Simulation summary

At the DFT (r2SCAN) level, CsBr (10-10) (space group No. 194) (12.9 Å film) shows a calculated band gap of 4.5 eV. Measurements on bulk CsBr (Pm-3m) find a band gap of 7.3 eV.

At the mTASK level, lead replacing zinc (Pb_{Zn}) in ZnGeO3 ilmenite (1 in 8) shows a calculated widest gap near the Fermi level of 2.699 eV and a calculated gap between filled and empty levels of 2.699 eV.

At the rev-vdW-DF2 level, ordered InP0.5As0.5 (100) (space group No. 31) (10.6 Å film) shows an electron affinity of 4.3 eV.

At the SevenNet-0 (machine-learned potential) level, S substituting for P (site 2 of 4) in Ga3Al4P4As3 (space group R3m) (1 in 12) shows a substitution energy of -0.3 eV.